[r²SCAN-L] Hf3GeO8 in I-42m, element: O: average ¹⁷O isotropic shielding = -6 ppm, site-to-site variation in ¹⁷O isotropic magnetic shielding = 218 ppm